crystal, system, method, remark, result
"In-substituted ZnO (P63mc, Zn-site dopant fraction 2.78%, dopant concentration 1.2×10²¹ cm⁻³)", "non-SOC calculation, ordered array of neutral impurities, host at its undoped r2SCAN lattice constants", r²SCAN, not checked against measurements, "EF − EC (rigid-band approximation, undoped host at the same electron concentration) 1.216 eV; rigid-band density of states at the Fermi level of the undoped host at the same electron concentration 2e+21 per eV per cm³"
"β-Ga₂O₃:Cl (C2/m, [Cl] = 9.5×10²⁰ cm⁻³, on 1.67% of O sites)", "periodic array of neutral dopants, site beside 3 Ga (1 of them tetrahedral), at the undoped r2SCAN lattice, no spin-orbit coupling", HSE06 on r2SCAN geometries, not checked against measurements, "EF − EC (rigid-band approximation, undoped host at the same electron concentration) 1.044 eV; rigid-band density of states at the Fermi level of the undoped host at the same electron concentration 1.7e+21 per eV per cm³"
"β-Ga₂O₃:Sn (C2/m, [Sn] = 9.5×10²⁰ cm⁻³, on 2.5% of Ga sites)", "dopants: neutral and periodic, site neighbors: 6 O, lattice: undoped r2SCAN, SOC: off", HSE06 on r2SCAN geometries, not checked against measurements, Fermi level relative to the conduction band minimum 1.055 eV
4H-SiC (P63mc) with a substitutional As concentration of 1.3×10²¹/cm³ (2.78% of Si lattice sites), "dopants: neutral and periodic, site: quasi-cubic, neighbors: 4 C, lattice: undoped r2SCAN, site symmetry: 3m, SOC: off", r²SCAN, "not checked against measurements; another form is close in energy, and other methods may prefer it", "EF − EC (rigid-band approximation, undoped host at the same electron concentration) 0.378 eV; rigid-band density of states at the Fermi level of the undoped host at the same electron concentration 7.7e+21 per eV per cm³"
InGaZnO4 (R3m) with Hf on 25% of the Zn sites (3.1×10²¹ cm⁻³), "crystal with Ga and Zn in separate layers, periodic array of neutral dopants, at the undoped r2SCAN lattice, no spin-orbit coupling", r²SCAN, not checked against measurements, penetration of the Fermi level into the conduction band of the impurity-free host with as many electrons in a uniform positive background 2.722 eV
Ga-site-doped GaAs (F-43m) with 6.9×10²⁰ Si atoms per cm³ (3.12% of that sublattice), "non-SOC calculation, ordered array of neutral impurities, host at its undoped r2SCAN lattice constants", r²SCAN, not checked against measurements; the sampled k-points may miss some valleys, Fermi level relative to the conduction band minimum 0.722 eV
"β-Ga₂O₃:Ta (C2/m, [Ta] = 6.3×10²⁰ cm⁻³, on 1.67% of Ga sites)", "dopants: neutral and periodic, site neighbors: 6 O, lattice: undoped r2SCAN, SOC: off", TASK on r2SCAN geometries, not checked against measurements, "EF − EC (rigid-band approximation, undoped host at the same electron concentration) 0.773 eV; rigid-band density of states at the Fermi level of the undoped host at the same electron concentration 1.4e+21 per eV per cm³"
InP (F-43m) with 6.25% of the P atoms replaced by Te (1.2×10²¹ cm⁻³), "periodic impurity array (q = 0), undoped r2SCAN+rVV10 latt. params., w/o SOC", LAK on r2SCAN geometries, not checked against measurements; the sampled k-points may miss some valleys, Fermi level relative to the conduction band minimum 0.876 eV
Ge (Fd-3m) doped with 0.463 at.% substitutional P (2.0×10²⁰ cm⁻³), "periodically repeated neutral dopants, lattice constants fixed at the undoped r2SCAN values, no SOC, L-point conduction band edge", TASK on r2SCAN geometries, not checked against measurements; the sampled k-points may miss some valleys, penetration of the Fermi level into the conduction band of the impurity-free host with as many electrons in a uniform positive background 0.200 eV
InGaZnO4 (R3m) with Hf on 4% of the Ga sites (4.9×10²⁰ cm⁻³), "crystal with Ga and Zn in separate layers, periodic array of neutral dopants, at the undoped r2SCAN lattice, no spin-orbit coupling", TASK on r2SCAN geometries, not checked against measurements, Fermi level relative to the conduction band minimum 0.706 eV
Si (Fd-3m) with Sb on 1.56% of the Si sites (7.7×10²⁰ cm⁻³), "periodic array of neutral dopants, at the undoped r2SCAN lattice, no spin-orbit coupling", HSE06 on r2SCAN geometries, not checked against measurements, penetration of the Fermi level into the conduction band of the impurity-free host with as many electrons in a uniform positive background 0.245 eV
hexagonal ZnO (P63mc) in which Zr substitutes for 1.39% of the Zn (dopant concentration 5.9×10²⁰ cm⁻³), "non-SOC calculation, ordered array of neutral impurities, host at its undoped r2SCAN lattice constants", TASK on r2SCAN geometries, not checked against measurements, penetration of the Fermi level into the conduction band of the impurity-free host with as many electrons in a uniform positive background 1.149 eV
hexagonal GaN (P63mc) in which Se substitutes for 1.39% of the N (dopant concentration 6.1×10²⁰ cm⁻³), "non-SOC calculation, ordered array of neutral impurities, host at its undoped r2SCAN lattice constants", r²SCAN, not checked against measurements, Fermi level relative to the conduction band minimum 0.961 eV
InGaZnO4 (R3m) with Zr on 4% of the Ga sites (4.9×10²⁰ cm⁻³), "crystal with Ga and Zn in separate layers, periodic array of neutral dopants, at the undoped r2SCAN lattice, no spin-orbit coupling", LAK on r2SCAN geometries, not checked against measurements, "EF − EC (rigid-band approximation, undoped host at the same electron concentration) 0.762 eV; rigid-band density of states at the Fermi level of the undoped host at the same electron concentration 1.2e+21 per eV per cm³"
GaN (P63mc) with Te on 2.78% of the N sites (1.2×10²¹ cm⁻³), "periodic array of neutral dopants, at the undoped r2SCAN lattice, no spin-orbit coupling", TASK on r2SCAN geometries, not checked against measurements, Fermi level relative to the conduction band minimum 1.265 eV
ZnO (P63mc) with Sc on 6.25% of the Zn sites (2.6×10²¹ cm⁻³), "periodic array of neutral dopants, at the undoped r2SCAN lattice, no spin-orbit coupling", r²SCAN, not checked against measurements, Fermi level relative to the conduction band minimum 1.708 eV